Relaxed structures from a DFT study of these cases:
- the reaction Zr(tfac)3* + F* + Htfac(g) → Zr(tfac)4* + HF(g) (tfac = trifluoroacetylacetonate) at a top Zr atom (originally bonded to 6 F; already out on the surface, 6.4 Å from its lattice site) on fluorinated monoclinic ZrO2(-111), with 18.0 F per nm²
- the reaction Zr(tfac)4* → Zr vacancy + Zr(tfac)4(g) (tfac = trifluoroacetylacetonate) at a top Zr atom (originally bonded to 6 F; already out on the surface, 6.4 Å from its lattice site) on fluorinated monoclinic ZrO2(-111), with 18.0 F per nm²
- the reaction Zr* + 4 F* → Zr vacancy + ZrF4(g) at a top Zr atom (originally bonded to 6 F; already out on the surface, 6.4 Å from its lattice site) on fluorinated monoclinic ZrO2(-111), with 18.0 F per nm²
- the reaction Zr* + 4 F* + 4 Htfac(g) → Zr vacancy + Zr(tfac)4(g) + 4 HF(g) (tfac = trifluoroacetylacetonate) at a top Zr atom (originally bonded to 6 F; already out on the surface, 6.4 Å from its lattice site) on fluorinated monoclinic ZrO2(-111), with 18.0 F per nm²
- a top Zr atom (originally bonded to 6 F; already out on the surface, 6.4 Å from its lattice site) carrying 3 tfac (the surface has 3 F fewer; tfac = trifluoroacetylacetonate) on fluorinated monoclinic ZrO2(-111), with 18.0 F per nm²
- a top Zr atom (originally bonded to 6 F; already out on the surface, 6.4 Å from its lattice site) carrying 4 tfac (the surface has 4 F fewer; tfac = trifluoroacetylacetonate) on fluorinated monoclinic ZrO2(-111), with 18.0 F per nm²

They can include metastable forms and reference structures, such as a clean host or a free molecule. Learned potentials proposed many of the starting structures, and made any amorphous part.

A slab (C20F56H16O56Zr36), relaxed in r2SCAN+rVV10 with the first 48 atoms held:
184
Lattice="11.9703 0 0 -4.9808 11.1149 0 0 0 30" pbc="T T F"
F 9.416 1.998 6.005
F 3.769 5.708 6.004
F -1.879 9.416 6
F 6.556 1.361 6.582
F 0.907 5.067 6.582
F 7.224 8.771 6.582
F 2.499 2.951 6.812
F 8.819 6.657 6.812
F 3.168 10.36 6.813
F -0.054 2.424 6.918
F 6.268 6.127 6.92
F 0.618 9.832 6.919
F 1.662 0.015 7.116
F 7.983 3.722 7.116
F 2.332 7.427 7.116
F 10.669 0.321 7.457
F 5.018 4.027 7.457
F -0.633 7.733 7.457
Zr 9.733 2.516 7.792
Zr 4.082 6.221 7.793
Zr -1.568 9.925 7.79
O 4.276 0.652 7.855
O -1.375 4.358 7.854
O 4.945 8.062 7.856
Zr 6.382 0.217 8.083
Zr 0.73 3.923 8.081
Zr 7.05 7.628 8.082
Zr 3.832 2.529 8.253
Zr -1.818 6.235 8.253
Zr 4.502 9.94 8.254
F 8.421 0.907 8.529
F 2.77 4.612 8.528
F -2.88 8.319 8.529
Zr 0.496 0.382 8.725
Zr 6.815 4.087 8.724
Zr 1.165 7.793 8.724
F 1.828 2.098 8.913
F 8.149 5.802 8.914
F 2.499 9.507 8.915
O 5.924 2.207 8.965
O 0.273 5.912 8.964
O 6.593 9.617 8.966
O -0.662 2.122 9.224
O 5.658 5.827 9.225
O 0.008 9.533 9.225
O 8.57 3.279 9.473
O 2.92 6.984 9.473
O -2.73 10.69 9.473
O 3.844 2.999 10.201
O -1.806 6.621 10.21
O 4.519 10.385 10.178
O 6.605 0.242 10.491
O 0.997 3.931 10.521
O 7.362 7.657 10.524
O 0.241 0.274 10.805
O 6.536 4.014 10.847
O 0.891 7.71 10.831
Zr -0.068 5.701 11.127
Zr 6.227 9.417 11.106
Zr 5.513 2.049 11.161
O 4.926 7.87 11.207
O 4.206 0.461 11.308
Zr -0.315 2.298 11.327
Zr 0.364 9.773 11.319
Zr 6.054 6.074 11.367
O 9.673 1.734 11.526
O -1.342 4.108 11.499
Zr 2.97 7.269 11.533
Zr -2.713 10.969 11.536
Zr 8.584 3.563 11.566
O 4.109 5.454 11.641
O -1.594 9.16 11.603
Zr 8.37 0.184 11.692
Zr 2.782 3.878 11.785
Zr -2.882 7.554 11.768
O 2.406 9.357 12.042
O 1.761 1.969 12.079
O 8.118 5.622 12.073
O 7.27 1.981 12.336
O 1.71 5.699 12.347
O -3.997 9.404 12.423
O -1.143 6.633 12.641
O 5.137 10.321 12.604
O 4.398 2.839 12.73
O -0.338 1.434 13.344
O 6.169 6.553 13.402
O 0.482 10.269 13.401
O 8.743 3.718 13.641
O 3.468 7.689 13.564
O 8.127 0.097 13.84
O -2.424 11.113 13.751
O -3.176 7.374 13.934
F 0.896 7.645 13.929
O 2.345 3.721 13.985
F 6.238 4.002 13.974
Zr 1.426 1.809 14.227
Zr 2.319 9.325 14.176
F 0.045 5.077 14.306
Zr 7.815 5.462 14.27
Zr 10.398 0.047 14.372
Zr -1.112 6.912 14.593
F 6.409 8.95 14.592
F 5.691 1.514 14.737
Zr 7.86 2.153 14.676
Zr 4.37 3.51 14.727
Zr -3.397 9.325 14.716
Zr 1.94 5.8 14.817
O -1.338 8.901 14.817
O 4.021 5.485 14.869
Zr 4.974 7.312 15.005
Zr -0.622 10.859 14.969
O 9.664 1.614 15.192
F 4.182 9.53 15.307
F -4.611 11.067 15.286
F 3.336 1.738 15.365
F -2.418 5.659 15.553
F 0.625 2.485 15.835
F 6.639 6.169 15.786
F 2.634 7.587 15.778
F 1.071 9.892 15.803
F 7.72 3.851 15.865
F 0.267 6.685 16.086
F -2.304 10.587 16.208
F 2.052 4.782 16.429
F -3.72 8.436 16.387
F 5 3.39 16.543
O 7.481 1.172 16.584
F 5.032 7.678 16.901
F 4.756 0.592 17.295
C 8.254 0.871 17.547
H 10.201 1.702 17.708
H 8.883 2.884 17.749
H 8.228 6.462 17.735
H 2.329 10.087 17.8
H 0.068 3.66 17.853
C 9.192 1.896 18.082
C 3.179 10.685 18.099
H 3.185 2.47 18.274
H 6.56 6.466 18.251
F -0.492 9.845 18.388
C 4.314 0.036 18.491
C 2.466 1.732 18.606
C 7.582 6.392 18.614
C 0.688 3.522 18.743
H 1.523 4.213 18.683
C 2.854 0.42 18.789
C 1.127 2.106 18.81
F 2.787 8.095 18.922
C 4.105 10.098 18.933
O 0.219 1.239 19.058
H 7.768 5.436 19.101
H 9.255 1.838 19.169
O 5.259 10.55 19.225
O 7.265 8.623 19.314
O -2.816 10.579 19.25
F 5.137 0.512 19.423
C 7.891 7.532 19.509
H 0.074 3.731 19.621
C 3.669 8.798 19.633
F 4.697 8.005 19.936
Zr 7.171 10.542 20.14
C -3.129 7.391 20.54
H -2.574 6.47 20.621
F 3.07 9.136 20.803
O 0.929 0.937 21.515
C -2.956 8.374 21.488
O -3.58 9.476 21.58
O 5.862 10.344 21.809
F -1.3 7.005 22.547
C -1.944 8.178 22.619
F -1.027 9.155 22.59
C 0.799 1.049 22.768
F 1.581 3.273 22.809
C 5.925 10.628 23.047
F 3.033 1.698 23.136
C 1.769 2.07 23.372
H 3.921 10.081 23.47
C -0.107 0.392 23.581
F -2.561 8.234 23.811
C 4.908 9.978 23.923
H 5.123 8.907 23.961
H -0.113 0.601 24.638
F 1.62 2.209 24.697
H 4.909 10.38 24.933

A slab (C20F56H16O56Zr36), relaxed in r2SCAN+rVV10 with the first 48 atoms held:
184
Lattice="11.9703 0 0 -4.9808 11.1149 0 0 0 30" pbc="T T F"
F 9.416 1.998 6.005
F 3.769 5.708 6.004
F -1.879 9.416 6
F 6.556 1.361 6.582
F 0.907 5.067 6.582
F 7.224 8.771 6.582
F 2.499 2.951 6.812
F 8.819 6.657 6.812
F 3.168 10.36 6.813
F -0.054 2.424 6.918
F 6.268 6.127 6.92
F 0.618 9.832 6.919
F 1.662 0.015 7.116
F 7.983 3.722 7.116
F 2.332 7.427 7.116
F 10.669 0.321 7.457
F 5.018 4.027 7.457
F -0.633 7.733 7.457
Zr 9.733 2.516 7.792
Zr 4.082 6.221 7.793
Zr -1.568 9.925 7.79
O 4.276 0.652 7.855
O -1.375 4.358 7.854
O 4.945 8.062 7.856
Zr 6.382 0.217 8.083
Zr 0.73 3.923 8.081
Zr 7.05 7.628 8.082
Zr 3.832 2.529 8.253
Zr -1.818 6.235 8.253
Zr 4.502 9.94 8.254
F 8.421 0.907 8.529
F 2.77 4.612 8.528
F -2.88 8.319 8.529
Zr 0.496 0.382 8.725
Zr 6.815 4.087 8.724
Zr 1.165 7.793 8.724
F 1.828 2.098 8.913
F 8.149 5.802 8.914
F 2.499 9.507 8.915
O 5.924 2.207 8.965
O 0.273 5.912 8.964
O 6.593 9.617 8.966
O -0.662 2.122 9.224
O 5.658 5.827 9.225
O 0.008 9.533 9.225
O 8.57 3.279 9.473
O 2.92 6.984 9.473
O -2.73 10.69 9.473
O 3.838 2.986 10.21
O -1.804 6.614 10.203
O 4.523 10.392 10.185
O 6.614 0.242 10.502
O 0.991 3.916 10.532
O 7.353 7.665 10.51
O 0.24 0.281 10.808
O 6.541 4.017 10.839
O 0.886 7.701 10.833
Zr -0.063 5.692 11.129
Zr 6.221 9.43 11.125
Zr 5.508 2.051 11.162
O 4.919 7.877 11.213
O 4.213 0.466 11.324
Zr -0.313 2.288 11.347
Zr 6.04 6.085 11.325
Zr 0.374 9.776 11.322
O 9.668 1.741 11.535
Zr 8.592 3.564 11.549
O -1.351 4.105 11.514
Zr 2.961 7.249 11.531
Zr -2.713 10.971 11.546
O 4.103 5.447 11.602
O -1.588 9.163 11.577
Zr 8.385 0.169 11.706
Zr -2.867 7.581 11.731
Zr 2.792 3.871 11.813
O 8.108 5.634 12.035
O 2.421 9.339 12.026
O 1.765 1.96 12.097
O 7.279 1.993 12.321
O 1.704 5.672 12.341
O -3.994 9.408 12.4
O -1.15 6.624 12.635
O 5.152 10.333 12.648
O 4.466 2.892 12.754
O -0.365 1.442 13.374
O 6.122 6.517 13.377
O 0.474 10.219 13.395
O 3.431 7.61 13.56
O 8.684 3.758 13.695
O -2.401 11.086 13.743
O 8.084 0.074 13.844
O -3.179 7.394 13.873
F 0.885 7.601 13.937
O 2.354 3.702 14
Zr 2.296 9.271 14.145
Zr 1.42 1.786 14.239
Zr 7.797 5.56 14.163
F 6.319 3.944 14.273
F 0.024 5.051 14.306
Zr 10.396 0.023 14.472
Zr 7.829 2.117 14.562
Zr -1.129 6.882 14.595
F 6.438 8.904 14.632
Zr -3.385 9.312 14.743
F 5.713 1.437 14.759
Zr 4.361 3.473 14.804
Zr 1.924 5.76 14.846
O -1.32 8.866 14.81
O 4.017 5.446 14.918
Zr 4.95 7.275 15.019
Zr -0.623 10.817 15
O 9.584 1.551 15.247
F 4.149 9.431 15.213
F -4.552 11.067 15.249
F 3.333 1.689 15.359
F -2.492 5.623 15.495
F 0.625 2.5 15.821
F 6.669 6.094 15.765
F 2.64 7.525 15.798
F 1.14 9.895 15.788
F 0.242 6.672 16.085
F -2.301 10.538 16.21
F 7.477 2.824 16.311
F -3.61 8.293 16.342
F 1.98 4.767 16.461
F 4.862 3.353 16.635
H -0.85 4.341 16.918
F 5.066 7.656 16.885
F 5.477 10.584 16.948
F 4.889 0.591 17.135
H 9.992 1.835 17.801
C -1.099 4.358 17.982
H 9.784 4.315 18.059
H 3.593 5.82 18.055
C 6.003 10.525 18.244
C 10.926 1.889 18.342
F 6.845 9.518 18.269
F -0.226 9.864 18.294
H -0.704 5.27 18.423
C 0.252 11.102 18.366
F 1.573 11.058 18.385
H 4.993 4.851 18.472
C 11.628 0.745 18.622
C -0.467 3.155 18.591
C 4.229 5.506 18.887
F 4.955 10.243 19.022
O 0.792 0.635 19.177
O 3.342 0.939 19.323
O 0.595 3.309 19.254
H 4.669 6.402 19.32
C 4.587 0.793 19.491
O 3.144 3.546 19.616
C 3.368 4.766 19.851
H 6.444 0.968 20.509
C 5.387 1.185 20.537
Zr 1.846 2.021 20.496
F 9.119 1.676 21.041
C 2.824 5.459 20.959
H 3.085 6.495 21.1
H -2.961 8.576 21.241
O -0.153 1.795 21.418
O 1.954 0.131 21.582
C 4.85 1.811 21.692
C 11.187 0.765 21.779
O 3.637 2.102 21.824
O 1.525 3.671 21.842
C 1.965 4.859 21.853
C -3.876 10.359 21.888
C 6.71 10.604 21.966
C 9.702 1.032 22.067
C -3.338 8.995 22.179
H 6.046 9.808 22.264
F 4.018 11.02 22.28
H 6.477 2.918 22.492
H 7.881 8.326 22.591
C 5.782 2.139 22.817
F 0.082 5.776 22.945
H -2.487 9.07 22.856
C 1.419 5.672 23.03
H 6.389 1.27 23.079
F 1.917 6.919 23.084
F 9.568 1.804 23.155
H 5.225 2.488 23.682
F 1.707 5.07 24.192

A slab (C20F56H16O56Zr36), relaxed in r2SCAN+rVV10 with the first 48 atoms held:
184
Lattice="11.9703 0 0 -4.9808 11.1149 0 0 0 30" pbc="T T F"
F 9.416 1.998 6.005
F 3.769 5.708 6.004
F -1.879 9.416 6
F 6.556 1.361 6.582
F 0.907 5.067 6.582
F 7.224 8.771 6.582
F 2.499 2.951 6.812
F 8.819 6.657 6.812
F 3.168 10.36 6.813
F -0.054 2.424 6.918
F 6.268 6.127 6.92
F 0.618 9.832 6.919
F 1.662 0.015 7.116
F 7.983 3.722 7.116
F 2.332 7.427 7.116
F 10.669 0.321 7.457
F 5.018 4.027 7.457
F -0.633 7.733 7.457
Zr 9.733 2.516 7.792
Zr 4.082 6.221 7.793
Zr -1.568 9.925 7.79
O 4.276 0.652 7.855
O -1.375 4.358 7.854
O 4.945 8.062 7.856
Zr 6.382 0.217 8.083
Zr 0.73 3.923 8.081
Zr 7.05 7.628 8.082
Zr 3.832 2.529 8.253
Zr -1.818 6.235 8.253
Zr 4.502 9.94 8.254
F 8.421 0.907 8.529
F 2.77 4.612 8.528
F -2.88 8.319 8.529
Zr 0.496 0.382 8.725
Zr 6.815 4.087 8.724
Zr 1.165 7.793 8.724
F 1.828 2.098 8.913
F 8.149 5.802 8.914
F 2.499 9.507 8.915
O 5.924 2.207 8.965
O 0.273 5.912 8.964
O 6.593 9.617 8.966
O -0.662 2.122 9.224
O 5.658 5.827 9.225
O 0.008 9.533 9.225
O 8.57 3.279 9.473
O 2.92 6.984 9.473
O -2.73 10.69 9.473
O 3.842 2.994 10.206
O -1.809 6.62 10.206
O 4.527 10.38 10.19
O 6.617 0.249 10.504
O 0.999 3.919 10.527
O 7.356 7.662 10.524
O 0.24 0.278 10.815
O 6.536 4.018 10.836
O 0.888 7.707 10.83
Zr -0.063 5.7 11.124
Zr 6.225 9.424 11.133
Zr 5.506 2.047 11.155
O 4.922 7.872 11.221
O 4.207 0.459 11.285
Zr -0.32 2.293 11.346
Zr 0.368 9.775 11.319
Zr 6.05 6.081 11.363
O 9.668 1.743 11.523
Zr 8.594 3.588 11.525
O -1.345 4.112 11.475
Zr 2.965 7.253 11.533
Zr -2.711 10.966 11.545
O 4.113 5.439 11.646
O -1.589 9.159 11.596
Zr 8.393 0.173 11.696
Zr 2.779 3.869 11.799
Zr -2.878 7.562 11.76
O 2.418 9.343 12.024
O 1.74 1.965 12.101
O 8.106 5.627 12.066
O 7.287 2.006 12.327
O 1.706 5.683 12.334
O -3.989 9.401 12.42
O -1.144 6.624 12.635
O 4.412 2.814 12.739
O 5.172 10.347 12.66
O -0.399 1.498 13.414
O 6.178 6.582 13.404
O 0.485 10.282 13.389
O 8.782 3.743 13.615
O 3.437 7.633 13.561
O -2.403 11.11 13.738
O 8.107 0.098 13.815
F 6.252 4.022 13.924
O -3.173 7.375 13.913
F 0.889 7.638 13.918
O 2.364 3.723 13.994
Zr 2.308 9.301 14.143
Zr 1.426 1.803 14.241
F 0.042 5.076 14.313
Zr 7.81 5.492 14.259
Zr 10.381 0.056 14.481
Zr 7.852 2.196 14.491
Zr -1.119 6.906 14.591
Zr 4.39 3.511 14.737
F 6.426 8.967 14.651
Zr -3.385 9.323 14.735
F 5.809 1.512 14.818
Zr 1.94 5.793 14.838
O -1.315 8.899 14.8
O 4.028 5.473 14.906
Zr 4.972 7.307 15.005
Zr -0.617 10.844 14.991
F 4.141 9.473 15.226
F -4.552 11.097 15.241
O 9.477 1.527 15.345
F 3.383 1.722 15.334
F -2.437 5.623 15.512
F 0.672 2.517 15.843
F 6.633 6.107 15.789
F 2.634 7.562 15.791
F 1.142 9.926 15.781
F 7.661 3.664 15.861
F 0.253 6.713 16.079
F -2.301 10.573 16.198
F -3.617 8.327 16.348
F 5.031 3.376 16.532
F 1.998 4.807 16.46
H -0.755 4.347 16.915
F 5.069 7.701 16.874
F 5.509 10.603 16.994
F 4.888 0.604 17.151
H 10.098 1.859 17.775
C -0.984 4.375 17.984
H 3.718 5.696 17.961
H 9.899 4.355 18.078
C 11.015 1.906 18.345
F 6.876 9.522 18.303
F -0.208 9.86 18.286
C 6.043 10.537 18.282
H -0.566 5.283 18.412
C 0.269 11.096 18.367
F 1.593 11.053 18.364
H 5.123 4.789 18.481
C -0.368 3.166 18.594
C -0.287 0.75 18.662
C 4.332 5.45 18.832
F 5 10.265 19.073
H 4.738 6.379 19.223
O 0.824 0.625 19.258
O 0.693 3.31 19.262
O 3.374 0.904 19.376
C 4.625 0.777 19.511
O 3.238 3.518 19.619
C 3.455 4.747 19.81
H 6.506 0.988 20.478
C 5.447 1.193 20.529
Zr 1.909 2.033 20.533
C 2.895 5.48 20.883
F 9.156 1.695 21.035
H 3.146 6.525 20.981
O -0.107 1.874 21.447
H -2.958 8.621 21.528
O 1.979 0.192 21.689
C 4.931 1.83 21.69
O 3.72 2.114 21.843
O 1.626 3.713 21.846
C 2.048 4.907 21.804
C 11.222 0.874 21.867
C 9.739 1.174 22.129
C -3.861 10.451 22.056
C 6.73 10.721 22.13
H 6.687 2.799 22.414
C -3.336 9.104 22.433
F 9.034 0.082 22.472
H 6.057 9.953 22.478
C 5.884 2.164 22.795
F 0.16 5.823 22.886
F 1.964 7.02 22.94
H 7.875 8.47 22.886
C 1.499 5.76 22.952
F 9.607 2.07 23.118
H -2.488 9.218 23.109
H 6.361 1.253 23.165
H 5.364 2.665 23.606
F 1.824 5.22 24.135

A slab (C20F56H16O56Zr36), relaxed in r2SCAN+rVV10 with the first 48 atoms held:
184
Lattice="11.9703 0 0 -4.9808 11.1149 0 0 0 30" pbc="T T F"
F 9.416 1.998 6.005
F 3.769 5.708 6.004
F -1.879 9.416 6
F 6.556 1.361 6.582
F 0.907 5.067 6.582
F 7.224 8.771 6.582
F 2.499 2.951 6.812
F 8.819 6.657 6.812
F 3.168 10.36 6.813
F -0.054 2.424 6.918
F 6.268 6.127 6.92
F 0.618 9.832 6.919
F 1.662 0.015 7.116
F 7.983 3.722 7.116
F 2.332 7.427 7.116
F 10.669 0.321 7.457
F 5.018 4.027 7.457
F -0.633 7.733 7.457
Zr 9.733 2.516 7.792
Zr 4.082 6.221 7.793
Zr -1.568 9.925 7.79
O 4.276 0.652 7.855
O -1.375 4.358 7.854
O 4.945 8.062 7.856
Zr 6.382 0.217 8.083
Zr 0.73 3.923 8.081
Zr 7.05 7.628 8.082
Zr 3.832 2.529 8.253
Zr -1.818 6.235 8.253
Zr 4.502 9.94 8.254
F 8.421 0.907 8.529
F 2.77 4.612 8.528
F -2.88 8.319 8.529
Zr 0.496 0.382 8.725
Zr 6.815 4.087 8.724
Zr 1.165 7.793 8.724
F 1.828 2.098 8.913
F 8.149 5.802 8.914
F 2.499 9.507 8.915
O 5.924 2.207 8.965
O 0.273 5.912 8.964
O 6.593 9.617 8.966
O -0.662 2.122 9.224
O 5.658 5.827 9.225
O 0.008 9.533 9.225
O 8.57 3.279 9.473
O 2.92 6.984 9.473
O -2.73 10.69 9.473
O 3.844 2.999 10.201
O -1.807 6.621 10.211
O 4.519 10.385 10.178
O 6.605 0.242 10.491
O 0.997 3.931 10.521
O 7.362 7.657 10.524
O 0.24 0.274 10.805
O 6.536 4.014 10.846
O 0.891 7.71 10.831
Zr -0.068 5.701 11.127
Zr 6.227 9.417 11.106
Zr 5.513 2.05 11.16
O 4.926 7.87 11.207
O 4.206 0.461 11.308
Zr -0.316 2.298 11.327
Zr 0.364 9.773 11.319
Zr 6.054 6.074 11.367
O 9.673 1.734 11.526
O -1.342 4.108 11.499
Zr 2.969 7.269 11.533
Zr -2.714 10.969 11.536
Zr 8.583 3.563 11.566
O 4.108 5.454 11.641
O -1.595 9.16 11.603
Zr 8.37 0.184 11.692
Zr 2.782 3.879 11.785
Zr -2.883 7.554 11.768
O 2.405 9.358 12.042
O 1.76 1.969 12.079
O 8.118 5.622 12.073
O 7.27 1.981 12.336
O 1.71 5.699 12.347
O -3.997 9.404 12.423
O -1.143 6.633 12.641
O 5.137 10.321 12.604
O 4.398 2.839 12.73
O -0.338 1.434 13.343
O 6.169 6.553 13.403
O 0.481 10.269 13.401
O 8.742 3.718 13.642
O 3.467 7.69 13.565
O 8.126 0.097 13.84
O -2.425 11.112 13.751
O -3.177 7.374 13.934
F 0.896 7.645 13.93
O 2.345 3.721 13.984
F 6.238 4.001 13.974
Zr 1.426 1.809 14.226
Zr 2.318 9.326 14.176
F 0.045 5.077 14.305
Zr 7.815 5.462 14.271
Zr 10.397 0.046 14.372
Zr -1.112 6.912 14.593
F 6.407 8.951 14.59
F 5.69 1.514 14.737
Zr 7.86 2.153 14.676
Zr 4.369 3.509 14.727
Zr -3.398 9.325 14.715
Zr 1.94 5.8 14.816
O -1.339 8.901 14.818
O 4.022 5.484 14.869
Zr 4.974 7.312 15.006
Zr -0.623 10.859 14.969
O 9.664 1.614 15.192
F 4.181 9.531 15.307
F -4.612 11.067 15.286
F 3.335 1.738 15.364
F -2.417 5.659 15.554
F 0.623 2.486 15.834
F 6.637 6.168 15.787
F 2.636 7.584 15.78
F 1.07 9.893 15.804
F 7.72 3.851 15.865
F 0.267 6.684 16.086
F -2.305 10.587 16.208
F 2.053 4.78 16.427
F -3.722 8.439 16.387
F 4.999 3.388 16.543
O 7.479 1.172 16.583
F 5.038 7.688 16.899
F 4.752 0.595 17.296
C 8.252 0.873 17.547
H 10.195 1.714 17.698
H 8.23 6.484 17.736
H 8.871 2.888 17.755
H 0.07 3.664 17.838
H 2.326 10.09 17.805
C 9.188 1.9 18.082
C 3.177 10.689 18.101
H 3.177 2.474 18.259
H 6.563 6.469 18.254
F -0.493 9.854 18.399
C 4.311 0.045 18.495
C 2.461 1.739 18.6
C 7.586 6.402 18.616
C 0.682 3.529 18.734
H 1.516 4.221 18.681
C 2.852 0.429 18.793
C 1.123 2.114 18.808
F 2.798 8.093 18.926
C 4.106 10.102 18.933
O 0.216 1.249 19.066
H 7.781 5.445 19.097
H 9.26 1.837 19.167
O 5.262 10.554 19.217
O 7.268 8.633 19.315
O -2.816 10.59 19.264
F 5.135 0.527 19.423
C 7.886 7.539 19.517
H 0.058 3.739 19.606
C 3.672 8.805 19.638
F 4.702 8.019 19.951
Zr 7.169 10.553 20.144
C -3.151 7.392 20.563
H -2.601 6.468 20.652
F 3.064 9.145 20.802
O 0.965 0.937 21.516
C -2.995 8.37 21.519
O -3.615 9.474 21.599
O 5.845 10.41 21.804
F -1.365 6.994 22.607
C -2.016 8.163 22.676
F -1.103 9.143 22.689
C 0.837 1.051 22.769
F 1.757 3.223 22.8
C 5.905 10.703 23.041
F 3.097 1.563 23.181
C 1.854 2.019 23.382
H 3.868 10.323 23.478
C -0.099 0.432 23.578
F -2.669 8.199 23.85
H 4.959 9.02 23.894
C 4.848 10.107 23.907
H -0.103 0.644 24.635
F 1.684 2.186 24.702
H 4.897 10.465 24.932

A slab (C20F56H16O56Zr36), relaxed in r2SCAN+rVV10 with the first 48 atoms held:
184
Lattice="11.9703 0 0 -4.9808 11.1149 0 0 0 30" pbc="T T F"
F 9.416 1.998 6.005
F 3.769 5.708 6.004
F -1.879 9.416 6
F 6.556 1.361 6.582
F 0.907 5.067 6.582
F 7.224 8.771 6.582
F 2.499 2.951 6.812
F 8.819 6.657 6.812
F 3.168 10.36 6.813
F -0.054 2.424 6.918
F 6.268 6.127 6.92
F 0.618 9.832 6.919
F 1.662 0.015 7.116
F 7.983 3.722 7.116
F 2.332 7.427 7.116
F 10.669 0.321 7.457
F 5.018 4.027 7.457
F -0.633 7.733 7.457
Zr 9.733 2.516 7.792
Zr 4.082 6.221 7.793
Zr -1.568 9.925 7.79
O 4.276 0.652 7.855
O -1.375 4.358 7.854
O 4.945 8.062 7.856
Zr 6.382 0.217 8.083
Zr 0.73 3.923 8.081
Zr 7.05 7.628 8.082
Zr 3.832 2.529 8.253
Zr -1.818 6.235 8.253
Zr 4.502 9.94 8.254
F 8.421 0.907 8.529
F 2.77 4.612 8.528
F -2.88 8.319 8.529
Zr 0.496 0.382 8.725
Zr 6.815 4.087 8.724
Zr 1.165 7.793 8.724
F 1.828 2.098 8.913
F 8.149 5.802 8.914
F 2.499 9.507 8.915
O 5.924 2.207 8.965
O 0.273 5.912 8.964
O 6.593 9.617 8.966
O -0.662 2.122 9.224
O 5.658 5.827 9.225
O 0.008 9.533 9.225
O 8.57 3.279 9.473
O 2.92 6.984 9.473
O -2.73 10.69 9.473
O 3.84 2.955 10.213
O -1.81 6.646 10.201
O 4.527 10.399 10.193
O 6.67 0.249 10.547
O 1.002 3.935 10.54
O 7.337 7.628 10.543
O 0.221 0.303 10.829
O 6.558 4.004 10.821
O 0.896 7.705 10.844
Zr 5.526 2.035 11.141
Zr 6.228 9.423 11.141
Zr -0.097 5.74 11.16
O 4.249 0.464 11.29
Zr -0.252 2.355 11.297
O -1.398 4.15 11.344
Zr 6.032 6.07 11.344
O 4.912 7.867 11.254
Zr 0.387 9.78 11.357
Zr 8.628 3.556 11.478
Zr 2.963 7.242 11.528
O 9.74 1.749 11.632
O 4.074 5.436 11.573
O -1.567 9.153 11.579
Zr -2.696 10.981 11.552
Zr 8.451 0.137 11.76
Zr 2.795 3.847 11.831
Zr -2.844 7.576 11.78
O 1.755 1.91 12.089
O 8.093 5.566 12.105
O 2.452 9.314 12.063
O -3.969 9.391 12.343
O 7.331 2.008 12.365
O 1.674 5.663 12.368
O 4.554 2.949 12.72
O -1.171 6.617 12.684
O 5.138 10.281 12.667
F -0.21 2.699 13.381
O 6.043 6.44 13.404
O 0.473 10.142 13.424
O 2.728 0.028 13.645
O 3.308 7.456 13.625
F 8.846 3.726 13.687
O 8.082 0.026 13.942
O -3.246 7.443 13.907
O 2.456 3.716 13.965
F 0.78 7.574 14.118
O 0.199 0.134 14.204
Zr 7.691 5.561 14.199
Zr 2.181 9.203 14.182
Zr 1.453 1.737 14.32
Zr 7.534 2.021 14.505
O 6.568 3.859 14.599
F 0.009 5.24 14.554
F 6.268 8.837 14.556
Zr -3.548 9.486 14.614
Zr 5.266 10.903 14.65
Zr 2.033 5.722 14.658
Zr -1.256 6.984 14.739
O 5.679 1.427 14.808
F 9.71 1.728 14.829
Zr 4.562 3.379 14.769
O -1.484 8.993 14.944
O 4.112 5.365 15.026
Zr 4.881 7.218 15.146
Zr -0.663 10.894 15.094
F 4 9.299 15.333
F 3.308 1.766 15.351
F 9.374 5.56 15.48
F 6.708 6.316 15.821
F 1.143 9.854 15.825
F 2.556 7.418 15.853
F 0.694 2.367 15.954
F -2.829 10.934 15.974
F 8.096 8.603 16.297
F 1.817 4.958 16.401
F 7.876 1.73 16.53
F -0.358 6.993 16.47
F 5.811 10.706 16.487
O 4.559 3.347 16.862
F 4.907 7.522 17.037
O 4.487 0.105 17.228
H -0.938 8.665 17.695
H 2.23 2.971 17.788
H -2.499 9.449 17.812
C 4.171 3.87 17.949
O 7.052 3.912 17.901
H -0.004 4.295 17.901
H 1.633 8.763 17.937
H -0.984 5.68 18.282
C -1.524 9.362 18.299
C -0.852 10.688 18.318
F 8.087 6.41 18.402
F 0.493 0.649 18.465
C 2.861 3.464 18.523
O 9.499 3.545 18.479
C 6.352 4.8 18.491
Zr 7.939 2.063 18.618
C 4.984 4.809 18.62
O 9.853 1.093 18.748
C -0.514 4.801 18.727
O 2.51 11.085 18.689
H 2.887 7.838 18.787
C 2.28 8.74 18.814
H 2.35 4.33 18.939
C 3.12 9.971 18.852
C 5.274 11.027 18.979
F 7.257 9.697 19.076
C 4.499 9.889 19.066
O 5.917 1.919 19.187
C 7.166 5.883 19.212
H 4.97 8.927 19.187
C 6.782 10.935 19.238
H 3.054 2.771 19.35
C -1.566 3.911 19.275
H 4.527 5.495 19.317
H -1.665 8.955 19.298
H 0.206 5.11 19.481
C 4.324 0.184 19.59
F 6.407 6.878 19.688
H 1.634 8.731 19.698
C 5.15 1.226 19.933
F 7.819 5.34 20.265
H -1.182 10.83 20.41
F 0.025 0.18 20.524
O 8.322 2.397 20.62
C -1.561 3.531 20.648
C 9.375 2.838 21.215
H -0.752 3.865 21.279
C 5.222 1.594 21.427
F 5.47 2.897 21.581
F 6.207 0.904 22.025
F 4.08 1.315 22.076
C 9.37 2.522 22.707
F 9.332 1.194 22.89
F 8.286 3.049 23.291
F 10.453 2.995 23.337
